DFT results

According to r²SCAN+rVV10, the reaction In(CH3)3(g) → In(CH3)2* + CH3* (dissociative adsorption) at the two atoms of one dimer (bare As and bare As) on clean GaAs(001)-(2×4)β2 (top dimer, 2.55 nm² surface cell) has a d(In–As) at the TS (bond formed) of 4.34 angstrom, a d(C–As) at the TS (bond formed) of 2.35 angstrom, a TS bond length of the In–C bond that is cleaved of 2.59 angstrom and a lower-bound estimate of the transition structure's imaginary frequency of 179 cm-1.